{"formula": "tetragonal YNi2P2", "sg": "I4/mmm", "xc": "phonons alone in PBEsol, at 300 K", "electron mean free path at 300 K [nm]": 10.8}
{"formula": "RhPt3Al3Si", "sg": "R3", "xc": "phonons alone in PBEsol, at 300 K", "electron mean free path at 300 K [nm]": 18.1}
{"formula": "hexagonal LaZn5", "sg": "P6/mmm", "xc": "phonons alone in PBEsol, at 300 K", "electron mean free path at 300 K [nm]": 6.5}
{"formula": "orthorhombic Pd2Hg", "sg": "Immm", "xc": "phonons alone in PBEsol, at 300 K", "electron mean free path at 300 K [nm]": 37.5}
{"formula": "monoclinic La2Ni2I", "sg": "P2_1/m", "xc": "phonons alone in r2SCAN, at 300 K", "electron mean free path at 300 K [nm]": 2.7}
{"formula": "MAX-phase Ti2GeC", "xc": "phonons alone in PBEsol, at 300 K", "electron mean free path at 300 K [nm]": 8.7}
{"formula": "cubic Nb2TcOs", "sg": "Fm-3m", "xc": "phonons alone in PBEsol, at 300 K", "electron mean free path at 300 K [nm]": 3.9}
{"formula": "tetragonal CaPdBN", "sg": "P4/nmm", "xc": "phonons alone in PBEsol, at 300 K", "electron mean free path at 300 K [nm]": 9.3}
{"formula": "hexagonal Ti2SnC", "sg": "P-6m2", "xc": "phonons alone in PBEsol, at 300 K", "electron mean free path at 300 K [nm]": 10.3}
{"formula": "cubic Sc2RuPd", "sg": "Fm-3m", "xc": "phonons alone in PBEsol, at 300 K", "electron mean free path at 300 K [nm]": 33.8}
{"formula": "cubic ThAs", "sg": "Fm-3m", "xc": "phonons alone in PBEsol, at 300 K", "electron mean free path at 300 K [nm]": 8.9}
{"formula": "tetragonal TiSiS", "sg": "P4/nmm", "xc": "phonons alone in PBEsol, at 300 K", "electron mean free path at 300 K [nm]": 12.9}
{"formula": "RhHgCd", "sg": "Pmmm", "xc": "phonons alone in PBEsol, at 300 K", "electron mean free path at 300 K [nm]": 27.5}
{"formula": "tetragonal SrSnAs", "sg": "P4/nmm", "xc": "phonons alone in PBEsol, at 300 K", "electron mean free path at 300 K [nm]": 6.5}
{"formula": "rhombohedral Ti3SnC2", "sg": "R3m", "xc": "phonons alone in PBEsol, at 300 K", "electron mean free path at 300 K [nm]": 17.5}
{"formula": "hexagonal ScTe", "sg": "P6_3/mmc", "xc": "phonons alone in PBEsol, at 300 K", "electron mean free path at 300 K [nm]": 5.5}
{"formula": "ScWTcOs", "sg": "P4/nmm", "xc": "phonons alone in r2SCAN, at 300 K", "electron mean free path at 300 K [nm]": 37.3}
{"formula": "tetragonal MgNiGe", "sg": "P4/nmm", "xc": "phonons alone in PBEsol, at 300 K", "electron mean free path at 300 K [nm]": 6.5}
{"formula": "orthorhombic YBC", "sg": "Cmcm", "xc": "phonons alone in PBEsol, at 300 K", "electron mean free path at 300 K [nm]": 10.4}
{"formula": "tetragonal KRh2As2", "sg": "I4/mmm", "xc": "phonons alone in PBEsol, at 300 K", "electron mean free path at 300 K [nm]": 10.7}
{"formula": "orthorhombic Ba3Al2Ge2", "sg": "Immm", "xc": "phonons alone in PBEsol, at 300 K", "electron mean free path at 300 K [nm]": 4.3}
{"formula": "BaNi2Ge", "sg": "P63/mmc", "xc": "phonons alone in PBEsol, at 300 K", "electron mean free path at 300 K [nm]": 5.0}
{"formula": "tetragonal BaCaAs", "sg": "I4/mmm", "xc": "phonons alone in PBEsol, at 300 K", "electron mean free path at 300 K [nm]": 15.6}
{"formula": "Ta2WRu", "sg": "P4/mmm", "xc": "phonons alone in PBEsol, at 300 K", "electron mean free path at 300 K [nm]": 16.6}
{"formula": "tetragonal BaPtGe3", "sg": "I4mm", "xc": "phonons alone in PBEsol, at 300 K", "electron mean free path at 300 K [nm]": 10.1}
{"formula": "CaLa3H8", "sg": "Pm-3m", "xc": "phonons alone in PBEsol, at 300 K", "electron mean free path at 300 K [nm]": 7.7}
{"formula": "cubic CaPd6Pb", "sg": "Fm-3m", "xc": "phonons alone in PBEsol, at 300 K", "electron mean free path at 300 K [nm]": 8.7}
{"formula": "cubic LiHgBi", "sg": "F-43m", "xc": "phonons alone in PBEsol, at 300 K", "electron mean free path at 300 K [nm]": 22.7}
{"formula": "tetragonal LiNiGe", "sg": "P4/nmm", "xc": "phonons alone in PBEsol, at 300 K", "electron mean free path at 300 K [nm]": 6.0}
{"formula": "orthorhombic ZrRh", "sg": "Cmcm", "xc": "phonons alone in PBEsol, at 300 K", "electron mean free path at 300 K [nm]": 9.0}
{"formula": "Ta2BSe2", "sg": "P-3m1", "xc": "phonons alone in PBEsol, at 300 K", "electron mean free path at 300 K [nm]": 3.5}
{"formula": "hexagonal WCoP2", "sg": "P6_3/mmc", "xc": "phonons alone in PBEsol, at 300 K", "electron mean free path at 300 K [nm]": 5.1}